First-principles data

| Compound | Space group | Case | Theory | Mean atomic volume [Å^3/atom] |
|---|---|---|---|---|
| CaCuAs | I41md | - | MACE-MPA-0 (machine-learned potential) | 21 |
| Mg2CdZnTe4 | Cm | -1% uniaxial strain parallel to [001] | DFT (r2SCAN) | 33 |
| LaPtPb2Si | I4mm | +2.4% uniaxial strain parallel to [110] | DFT-PBEsol | 24 |
| TiPdSi2 | P4/mmm | - | DFT (LDA) | 14 |